Computed values

## monoclinic Pt2Pd5Ti5 in C2/m
r2SCAN results
intensity reflection coefficient at 450 nm: 54 %
intensity reflection coefficient at 550 nm: 53 %
intensity reflection coefficient at 633 nm: 54 %
intensity reflection coefficient at 650 nm: 53 %

## trigonal Zn6RuY2 in P-3m1
r2SCAN results
intensity reflection coefficient at 450 nm: 60 %
intensity reflection coefficient at 550 nm: 60 %
intensity reflection coefficient at 633 nm: 59 %
intensity reflection coefficient at 650 nm: 59 %

## monoclinic Pd4Zr2HfP4 in Pm
r2SCAN results
intensity reflection coefficient at 450 nm: 46 %
intensity reflection coefficient at 550 nm: 51 %
intensity reflection coefficient at 633 nm: 50 %
intensity reflection coefficient at 650 nm: 50 %

## rhombohedral SnPd6Ba2As in R-3m
r2SCAN results
intensity reflection coefficient at 450 nm: 50 %
intensity reflection coefficient at 550 nm: 49 %
intensity reflection coefficient at 633 nm: 49 %
intensity reflection coefficient at 650 nm: 49 %